PBEsol on HSE06 geometries predicts that Au on Si's site in 4H-SiC (P63mc) (4H polytype, charge -1, spin 1, on the hexagonal site of Si, about Cs symmetry, nucleus: C with 3 Si at 1.82 to 1.85 Å and 1 Au at 2.13 Å, 2.13 Å from the atom with the most spin) (remark: the ground state is unsure) has an isotropic ¹³C hyperfine coupling constant of 10.8 MHz, a b(¹³C) (where A∥ = a + 2b) of 11.3 MHz and a Voronoi spin population of the atom of 0.275 electrons.